Compound  Space group  System  Method  Result
one-dimensional long-period superstructure PdCu₃  P4/mmm  -  r²SCAN  ρ_calc 9.96 g/cm3; decomposition energy ΔEd (compound minus competing phases) -14 meV per atom; atomization energy per atom 4.05 eV per atom; DOS at the Fermi level 0.26 per eV per atom
GaSiTe  R-3m  -  r²SCAN  formation energy per atom -0.3 eV per atom
BaMg₂O₃  Cmc2₁  -  r²SCAN  stabilisation energy of the self-trapped hole relative to the delocalised hole 0.55 eV; STH level depth 1.48 eV; STH level depth on oxygen 1.48 eV
Hf₃FeSi₃  C2/m  (001) surface  r²SCAN  workfunction 4.0 eV